DFT results

crystal; system; method; remark; result
the reaction TiCpCl2* → TiCl2* + (Cp)* on Si/Ti-terminated Ti5Si3(0001); -; rev-vdW-DF2; "this method puts whole depositions too far uphill; the program warned about an electronic state; an adsorbate's ring lies on the surface, and has nearly left its metal"; reaction energy relative to isolated adsorbed species, without coadsorbate interactions 0.18 eV
HfO2(-111) (monoclinic, fluorinated surface, 18.3 F/nm²); etch step *HfF4 + *O + HF(g) + HF(g) → *HfF4-F + *O-H + HF(g) (HF splitting its H-F bond over HfF4 and O, with a second HF as the proton's relay), at a site where one Hf atom starts bonded to O at 1.96, O at 1.98, O at 2.22, F at 2.01, F at 2.05, F at 2.14, F at 2.34 Å, 1.31 nm² cell; ωB97M-V//r2SCAN+rVV10; "not checked against measurements; an adsorbed atom ends beneath the surface; other bonds change too; the surface is metastable, as it has a lower form"; energy of reaction at the most favorable site found, from isolated reactants to desorbed products -0.06 eV
a-ZnSnO3; reaction Zn-O + H2 → Zn-H + H-O of one molecule with one Zn-O bond, mean over 3 typical bonds; rev-vdW-DF2 on r2SCAN+rVV10 geometries; "the same calculation in r2SCAN+rVV10 missed its lab check on reaction energies; a learned potential made the glass; the search is unsure in glasses with a metal; reducing the cations instead may be far more favourable; at some sites the attacked bond doesn't fully break; at some sites the energy may include a settling of the glass"; product-state energy with the free molecule plus empty glass as the zero of energy (negative = more stable) 1.22 eV
β-Si3N4(0001) with 6.0 NH2 and 6.0 NH per nm²; "etch step (*N)2SiF2 + HCl(g) + H2O(g) → (*N)SiClF2 + *NH + H2O(g) (HCl breaking the Si-N back bond, with H2O as the proton's relay; once the site has reacted with 1 HF; the site also has a dative bond to *NH2), 1.50 nm² cell"; RPBE//r2SCAN+rVV10; "not checked against measurements; other bonds change too"; energy of reaction for the most favourable site examined, with reactants and products at infinite separation -0.93 eV
elementary step *SiCl2F → *SiClF + *Cl on the Si/Ti-terminated (131) facet of TiSi2 (C54 structure, a < b < c); -; r2SCAN+rVV10//rev-vdW-DF2; not checked against measurements; reaction energy relative to isolated adsorbed species, without coadsorbate interactions -0.94 eV
SiCH3(a) → CH3(a) + Si(a) on the Pt(111) facet; -; r2SCAN+rVV10//rev-vdW-DF2; not checked against measurements; reaction energy relative to isolated adsorbed species, without coadsorbate interactions 0.75 eV
reaction Si3H8* → SiH3SiH2* + SiH3* on Si-terminated IrSi(011) (axes b < a < c) precovered with 4.4 PF3 per nm²; 1.57 nm² cell; r2SCAN+rVV10//rev-vdW-DF2; "not checked against measurements; the surface itself rearranges; a bond is so stretched that an adsorbate may be little more than its pieces; an adsorbed state may be short-lived"; reaction energy relative to isolated adsorbed species, without coadsorbate interactions -1.45 eV
dimerized Si(100)-(2×1) with one terminal Si-H bond per dimer atom; "etch step (*Si)2(*SiH)SnH + H(g) → (*Si)(*SiH)SnH2 + *Si• (H• breaking the Sn-Si back bond, from the Sn side; Sn in place of the reacting Si atom), 1.18 nm² cell"; RPBE//r2SCAN+rVV10; not checked against measurements; ΔE_rxn from isolated reactants to product -0.76 eV
the reaction Hf(HN(CH3)2)(N(CH3)2)2CpN* → Hf(N(CH3)2)2CpN* + HN(CH3)2* on Hf/N-terminated HfN(100); -; r2SCAN+rVV10//rev-vdW-DF2; this method puts whole depositions too far uphill; reaction energy relative to isolated adsorbed species, without coadsorbate interactions -0.40 eV
the reaction Al(iPr-amd)(CH3)* → Al(CH3)* + iPr-amd* on Al/Cu-terminated θ-CuAl2(101); iPr-amd: N,N'-diisopropylacetamidinate; r2SCAN+rVV10//rev-vdW-DF2; this method puts whole depositions too far uphill; reaction energy relative to isolated adsorbed species, without coadsorbate interactions 0.43 eV
CH3CH2OH* dissociating to CH3CHOH* + H* on Rh(111) at 2.5 Me-amd/nm²; 1.57 nm² cell, Me-amd: N,N'-dimethylacetamidinate; r2SCAN+rVV10//rev-vdW-DF2; "not checked against measurements; the slab's lower magnetic state isn't used"; reaction energy relative to isolated adsorbed species, without coadsorbate interactions -0.20 eV
(2×1)-reconstructed Si0.5Ge0.5(100) surface with each dimer atom terminated by one chlorine atom; "etch step (*Ge)GeCl3 + H(g) → *Ge• + GeHCl3(g) (H• breaking the last Ge-Ge back bond; once the site has reacted with 2 Cl2), at a site with one Ge that starts bonded to Cl at 2.17, Cl at 2.17, Cl at 2.19 and Ge at 2.57 Å, whose 2.57 Å bond breaks, 1.22 nm² cell"; HSE06-D3(BJ)//r2SCAN+rVV10; "not checked against measurements; includes the strain of a crowded layer; may include the relief of strain in an etched pit; one random arrangement of the alloy"; "reaction energy ΔEr (free reactants → free products) -2.72 eV; energy of the adsorbed products relative to the separated reactants -3.15 eV; E_des of the gaseous product 0.42 eV"
amorphous SiBCN with 8% H (modelled as Si28B24N54C8H10); reaction B-N + CH3OH → B-OCH3 + H-N of one molecule with one B-N bond, at one 1.47 Å bond picked for a low product, with the attacked B bonded to 3 N, and the leaving N to 3 B at angles of 96° and 118° to the bond; r2SCAN on r2SCAN+rVV10 geometries; "the same calculation in r2SCAN+rVV10 missed its lab check on reaction energies; the glass is a bond-switching model; this glass's gap and easiest reactions may be those of defects; the molecule splits at another bond first; the attacked bond doesn't fully break"; product-state energy with the free molecule plus empty glass as the zero of energy (negative = more stable) -2.12 eV
the reaction AlH(CH3)2* → Al(CH3)2* + H* on Al/Ni-terminated NiAl(110) precovered with 7.5 CH3 per nm²; 0.94 nm² cell; RPBE//rev-vdW-DF2; "this method puts whole depositions too far uphill; the layer rearranges into a lower form than its reference; an adsorbed state may be short-lived; the layer rearranges into a higher form than its reference, and a lower one may exist; the layer has a lower arrangement that the search missed"; reaction energy relative to isolated adsorbed species, without coadsorbate interactions -0.22 eV
the reaction CH2CCH* → CHCCH* + H* on Ir(100); -; rev-vdW-DF2; not checked against measurements; reaction energy relative to isolated adsorbed species, without coadsorbate interactions 0.34 eV
step H2* + I* → HI* + H* on Mo(110) with a preadsorbed I coverage of 6.2 nm⁻²; 1.12 nm² cell; rev-vdW-DF2; not checked against measurements; reaction energy relative to isolated adsorbed species, without coadsorbate interactions 1.10 eV
otherwise H-passivated AlN(0001) slab with the 2×2 N-adatom structure; reaction SiH3* + H* → SiH4(g) (recombinative desorption) at an adatom and the nearest rest atom (N-SiH3 and Al-H), 1.00 nm² cell; r2SCAN+rVV10; not checked against measurements; "reaction energy including product desorption 3.46 eV; E_rxn, adsorbed final state, no desorption 2.87 eV; ΔE_des of the gaseous product 0.59 eV"
wurtzite-phase ZnO(10-10) carrying 3.0 terminal OH/nm², 3.0 bridging OH/nm² and 3.0 H2O/nm²; reaction O-H* + SiCl4 → O-SiCl3* + HCl (first ligand exchange), 1.34 nm² cell; HSE06-D3(BJ)//r2SCAN+rVV10; "not checked against measurements; a surface atom is also pulled from its site"; "net reaction energy including product desorption, from separated reactants to separated products 0.35 eV; ΔE_des of the gaseous product 0.53 eV"
Re(0001) with 3.8 Cl/nm² on the terrace; etch step *ReCl2 + *Cl → ReCl3(g) (the Re is an adatom, and takes Cl from the terrace), 1.05 nm² cell; rev-vdW-DF2//r2SCAN+rVV10; not checked against measurements; energy of reaction to the adsorbed products, desorption energy not included 0.78 eV
reaction Al(CH3CH(CH2)CH3)(Cp)* → Al(CH3CH(CH2)CH3)* + (Cp)* on Al/Cu-terminated η2-CuAl(001) (axes b < c < a); -; rev-vdW-DF2; this method puts whole depositions too far uphill; reaction energy relative to isolated adsorbed species, without coadsorbate interactions -0.43 eV
otherwise clean Ge(001)-2×1; "reaction B(C2H5)2* → BC2H5* + H* + C2H4(g) (β-hydride elimination; the group's β H atom goes to a surface Ge atom that is three or more bonds from its site) at the two atoms of one dimer (Ge-B(C2H5)2 and Ge-H), 2.56 nm² cell"; RPBE//r2SCAN+rVV10; not checked against measurements; reaction energy including product desorption 2.09 eV
surface reaction CH2C(CH2)NCH(a) → CH2C(CH2)N(a) + CH(a) on NiSi(010) terminated by both Ni and Si atoms (cell with b < a < c); -; r2SCAN+rVV10//rev-vdW-DF2; not checked against measurements; reaction energy relative to isolated adsorbed species, without coadsorbate interactions -0.67 eV
CoO(Me-amd)* → CoO* + Me-amd* over Co(0001); Me-amd: N,N'-dimethylacetamidinate; optB88-vdW//rev-vdW-DF2; this method puts whole depositions too far uphill; reaction energy relative to isolated adsorbed species, without coadsorbate interactions 0.47 eV
amorphous InGaZnO4; reaction In-O + NH3 → In-NH2 + H-O of one molecule with one In-O bond, at one 2.09 Å bond picked for a low transition state, with the attacked In bonded to 5 O, and the leaving O to 1 Zn and 2 In at angles of 93° and 132° to the bond; PBE0-D3(BJ) on r2SCAN+rVV10 geometries; "the same calculation in r2SCAN+rVV10 missed its lab check on reaction energies; a learned potential made the glass; other bonds change too; the search is unsure in glasses with a metal; includes a lasting rearrangement of the glass"; product-state energy with the free molecule plus empty glass as the zero of energy (negative = more stable) 0.12 eV
a-Nb2O5; reaction Nb-O + H2S → Nb-SH + H-O of one molecule with one Nb-O bond, at one 2.01 Å bond picked for a low transition state, with the attacked Nb bonded to 5 O, and the leaving O to 2 Nb at an angle of 151° to the bond; rev-vdW-DF2 on r2SCAN+rVV10 geometries; "the same calculation in r2SCAN+rVV10 missed its lab check on reaction energies; a learned potential made the glass; other bonds change too; the search is unsure in glasses with a metal; the attacked bond doesn't fully break"; product-state energy with the free molecule plus empty glass as the zero of energy (negative = more stable) -0.36 eV
dissociation of adsorbed SiBr2I2 into adsorbed SiBrI2 and Br on Mo/Si-terminated tetragonal MoSi2(110); -; RPBE//rev-vdW-DF2; not checked against measurements; reaction energy relative to isolated adsorbed species, without coadsorbate interactions -0.80 eV
otherwise clean GaAs(110); reaction H* + H* → H2(g) (recombinative desorption) at two bonded surface atoms (Al-H and As-H), 1.35 nm² cell; r2SCAN+rVV10; not checked against measurements; "reaction energy including product desorption 0.30 eV; E_rxn, adsorbed final state, no desorption 0.19 eV; ΔE_des of the gaseous product 0.10 eV"
the reaction H2O* + O* → 2 OH* on Si-terminated TaSi2(10-12) precovered with 11.8 O per nm²; 1.53 nm² cell; optB88-vdW//rev-vdW-DF2; "not checked against measurements; the surface itself rearranges; the layer rearranges into a lower form than its reference; the layer has a lower arrangement that the search missed"; reaction energy relative to isolated adsorbed species, without coadsorbate interactions -2.16 eV
clean Si0.5Ge0.5(001)-(2×1), coherently strained to the Si lattice constant (−2.0%); reaction N (adatom) + Si (top layer) → N (top layer) + Si (adatom) (an adatom's exchange into the top layer), 2.36 nm² cell; rev-vdW-DF2//r2SCAN+rVV10; "not checked against measurements; a bare dimer is flat rather than buckled in some state; one random arrangement of the alloy"; ΔrE 0.41 eV
the reaction cyclo[C(CH3)CH2CH2CH2CH2]* → cyclo[C(CH3)CH2CH2CH2CH]* + H* on Si-terminated HfSi(210) (axes b < c < a); -; r2SCAN+rVV10//rev-vdW-DF2; not checked against measurements; reaction energy relative to isolated adsorbed species, without coadsorbate interactions 0.01 eV
reaction Zr(CH3O)(MeCp)2(CH3)* → Zr(cyclo[C(CH2)CHCHCHCH])(CH3O)(MeCp)(CH3)* + H* on Si-terminated ZrSi2(021) (axes c < a < b); -; r2SCAN+rVV10//rev-vdW-DF2; this method puts whole depositions too far uphill; reaction energy relative to isolated adsorbed species, without coadsorbate interactions -0.04 eV
the reaction Al(N(CH3)2)(Cp)* → Al(Cp)* + N(CH3)2* on Al/Ru-terminated RuAl(110); -; optB88-vdW//rev-vdW-DF2; "this method puts whole depositions too far uphill; an adsorbate's ring lies on the surface, and has nearly left its metal"; reaction energy relative to isolated adsorbed species, without coadsorbate interactions 0.65 eV